crystal	symmetry	case	theory	result
Ni3Pt2 intermetallic	No. 166	-	r²SCAN	volume 13 Å³ per atom
ThCr2Si2-type BaPd2As2 (105) surface	-	-	r²SCAN	work function 3.0 eV
CdHfO3	R-3	-	HSE06+D3	volume 13 Å³ per atom
Pd4Hg3Cd intermetallic	No. 139	(114) slab, slab: large	r²SCAN	adsorption energy of H by r2SCAN -0.27 eV; adsorption energy of O by r2SCAN 1.72 eV; adsorption energy of H less that of O by r2SCAN -1.99 eV
TlSc3(BO3)4	No. 155	-	HSE06	calculated band gap 2.9 eV
MnSnO4	Cmmm	-	r2SCAN+U	bulk modulus 221 GPa
Mg2Hg8SeS9	No. 1	-	r2SCAN+rVV10	density 7.54 g/cm³; energy above competing phases 85 meV/atom; cohesive energy 2.45 eV/atom
Zr9Pd8N6	R32	(0001) surface	learned potential, on a structure that it relaxed and DFT didn't	adsorption energy of H by a learned potential, on a structure that it relaxed and DFT didn't -0.19 eV; adsorption energy of OH by a learned potential, on a structure that it relaxed and DFT didn't 0.87 eV; adsorption energy of H less that of OH by a learned potential, on a structure that it relaxed and DFT didn't -1.06 eV
TaSbO4	No. 14	-	HSE06	formation energy -2.2 eV per atom
protactinium scandium carbide PaSc5C5	No. 8	-	r²SCAN	bulk modulus 119 GPa
rhenium nitride Re3N	No. 194	neutral N vacancy (VN)	r²SCAN	energy of a vacancy of the most electronegative element 0.82 eV; change of the net moment by a vacancy 0.00 μB
Ti2Nb3O7(PO4)3	P2/c	-	r²SCAN	shear modulus 72 GPa; Young's modulus 179 GPa
In3SbSe6	No. 12	-	HSE06 with spin-orbit coupling	excess of the least direct gap over the band gap by HSE06 with spin-orbit coupling 0.55 eV; narrowing of HSE06's band gap by spin-orbit coupling 0.03 eV
copper mercury indium sulfide Cu2HgIn2S5	No. 8	-	r²SCAN	formation energy -0.5 eV per atom
yttrium oxide YO	No. 166	-	r2SCAN+rVV10	volume 18 Å³ per atom
Fe3Al2 intermetallic	No. 47	-	r²SCAN	largest atomic moment 2.81 μB; magnetisation 1.25 T; size of the spin polarisation at Fermi level 36 %; lead of parallel spins over the best other order 14 meV per magnetic atom
Ag3AuIn2(SO4)6	No. 2	-	r2SCANh	formation energy -1.3 eV per atom
tantalum molybdenum sulfide Ta3MoS8	No. 194	-	r2SCAN+rVV10	volume 19 Å³ per atom
gallium aluminum oxide GaAlO3	No. 148	-	r²SCAN	binding energy of a hydrogen-like donor 43.5 meV; orbital radius of a hydrogen-like donor 13.9 Å; static permittivity that screens a point charge 11.8
Cs3Pa3As2P4	No. 164	-	r²SCAN	formation energy -1.0 eV per atom
lead technetium oxide Pb8Tc2O11	No. 126	-	r²SCAN	volume 20 Å³ per atom
ZnAlAsS	Pmn21	-	r²SCAN	density 3.90 g/cm³; energy above competing phases 8 meV/atom; cohesive energy 3.52 eV/atom
CsRbW3Tc3Sb3Se3	P21/m	-	r2SCAN+rVV10	net magnetic moment 0.0 μB per atom
strontium bismuth oxide Sr2BiO4	No. 55	(111) slab	r2SCAN+rVV10	surface energy 0.8 J/m²
CoAlO2(OH)2	No. 6	-	r2SCAN+rVV10	formation energy -1.9 eV per atom
CsGe2Ta8Te8	No. 89	-	r2SCAN+rVV10	mean surface energy of the equilibrium shape 0.24 J/m²; share of the equilibrium shape on its main form of face 62 %; flatness of the equilibrium shape 1; elongation of the equilibrium shape 6.55; sphericity of the equilibrium shape 0.66; formation energy of a 5 nm particle -0.432 eV per atom
titanium aluminum antimonide Ti5AlSb3	No. 63	-	r²SCAN	net magnetic moment 0.0 μB per atom
Zr4W3Re5 intermetallic	No. 166	-	r²SCAN	shear modulus 66 GPa; Young's modulus 182 GPa
Pt2ZnAl intermetallic	No. 123	-	r²SCAN	volume 14 Å³ per atom
Be2Al5Si2As9	No. 21	-	HSE06	volume 21 Å³ per atom
Li2CaMg2HfN4 (01-13) surface	No. 164	-	r2SCAN+rVV10	surface energy 1.3 J/m²
Al15Sn8SbO32	P1	-	r2SCANh	volume 14 Å³ per atom